Simulation summary

At the r²SCAN level, a Ga atom (bonded to 4 O at 1.84 to 1.87 Å) in amorphous phase of InGaZnO$_{4}$ (3 K/ps quench) (pristine structure from quench run 2) (remark: such values missed their lab check; a learned potential made the glass) shows a quadrupole coupling C_Q of ⁷¹Ga of 10.3 MHz and a field-gradient asymmetry η of 0.22.